Simulation summary

| compound | space group | case | functional | remark | electron affinity [eV] | experiment |
|---|---|---|---|---|---|---|
| stannite Cu2CdGeSe4 | I-42m | (100) surface, 11.5 Å film | PBE | - | 4.71 | - |
| wurtzite AlSb | P63mc | (11-20) surface, 10.9 Å film | MS2 | - | 3.87 | AlSb (cubic, F-43m): electron affinity 3.6 eV |
| (110)-oriented tetragonal LaVO4 surface | I41/amd | t_film = 10.5 Å | LDA | - | 4.59 | - |
| fluorite CdF2 | Fm-3m | (111) surface, 19.0 Å film | HSE06@PBE | - | 4.94 | CdF2 (fluorite, Fm-3m): electron affinity 4 eV (single crystal, photoemission yield) |
| chalcopyrite CuGaSe2 | I-42d | (110) surface, 4.0 Å film | LDA | - | 3.81 | CuGaSe2 (I-42d): electron affinity 4 eV |
| (110)-oriented Pb2OFCl surface | Cmme | t_film = 8.0 Å | PBE | - | 2.99 | - |
| (001)-oriented PtPdTe4 surface | P21/c | t_film = 6.6 Å | r²SCAN | - | 4.66 | - |
| (100)-oriented In2O3 surface | C2/m | t_film = 11.6 Å | r²SCAN | - | 5.30 | In2O3 (Ia-3): electron affinity 4.5 eV |
| Bi3Sb3Se3Te2S4 | - | isolated sheet | HSE06 | doubtful | 4.64 | - |
| (11-20)-oriented CuPt-ordered Ga2PAs surface | - | t_film = 8.0 Å | PBE+D3 | - | 3.99 | - |
| (11-20)-oriented CuPt-type Ga2AsSb surface | - | t_film = 8.3 Å | PBEsol | - | 4.00 | - |
| (110)-oriented vacancy-ordered double perovskite Cs2PbCl6 surface | Fm-3m | t_film = 3.8 Å | PBE | - | 5.29 | - |
| SiGe | P-6m2 | (0001) surface, 12.9 Å film, hydrogen-capped | r²SCAN | - | 3.55 | - |
| tetradymite-type Sb2SeTe2 | - | isolated sheet, number of layers: 2 | r²SCAN+D3(BJ) | - | 4.27 | - |
| Bi3SbTe3Se3 | - | isolated sheet | PBEsol | - | 4.89 | - |
| lonsdaleite (C) | P63/mmc | (0001) surface, 6.2 Å slab, dangling bonds saturated with H | PBE | - | 0.96 | - |
| In3GaTe2Se2 | Cm | isolated sheet, number of layers: 2 | HSE06 | doubtful | 4.19 | - |
| rock-salt BaTe | Fm-3m | (110) surface, 4.9 Å film | HSEsol | - | 1.90 | BaTe (cubic, Fm-3m): electron affinity 1.43 eV (298 K) |
| Al2PBr | - | sheet | PBEsol | - | 4.35 | - |
| (100)-oriented anatase HfO2 surface | - | t_film = 8.0 Å | r²SCAN | - | 2.21 | HfO2 (phase not stated): electron affinity 2.5 eV |
| (11-20)-oriented CdZnSe2 surface | P3m1 | t_film = 4.1 Å | HSE06@PBE | - | 3.31 | - |
| WSSe | P-3m1 | sheet, 1 layer | HSE06@PBE | doubtful | 3.64 | - |
| BiSbSe3 | R3m | isolated sheet, number of layers: 3 | PBEsol+D3(BJ) | doubtful | 5.09 | - |
| (11-20)-oriented Al5P4As surface | R3m | t_film = 5.9 Å | LDA | - | 5.46 | - |
| (001)-oriented α-cristobalite SiO2 surface | - | t_film = 8.8 Å | LDA | - | 4.73 | SiO2 (amorphous): electron affinity 0.9 eV (300 K, approximate) |
| (11-20)-oriented MgHgSeTe surface | R3m | t_film = 4.4 Å | PBE | - | 3.40 | - |
| (001)-oriented Ruddlesden-Popper Ba2SnO4 surface | - | t_film = 6.6 Å | HSE06@PBE | - | 1.05 | - |
| HfTiS6 | Pm | isolated sheet, number of layers: 2 | LDA | doubtful | 5.78 | - |
| (11-20)-oriented MgZn3O4 surface | P3m1 | t_film = 4.9 Å | PBEsol+D3(BJ) | - | 4.02 | - |
| (11-20)-oriented InGaAlP3 surface | P3m1 | t_film = 4.0 Å | WC | - | 3.74 | - |
| Cu2O | Pn-3m | (111) surface, 9.8 Å film | RPBE | - | 4.01 | Cu2O (Pn-3m): electron affinity 3.1 eV (approximate value) |
| (0001)-oriented Sc2O3 surface | R-3c | t_film = 9.4 Å | revPBE | - | 3.69 | - |